Calculated properties

When alpha-NaOH is calculated with r²SCAN+rVV10, the E_exfol is 19.3 meV/Å^2.
We ran r²SCAN+rVV10 on BiInTe3 (space group R3m) and found that its E_exfol is 18.7 meV/Å^2.
We ran optB86b-vdW on trigonal ZrTi2S6 (space group P-31m, No. 162) and found that its E_exfol is 25.4 meV/Å^2.
We ran r²SCAN+rVV10 on W3TeSe2S3 (space group Cm) and found that its E_exfol is 20.2 meV/Å^2.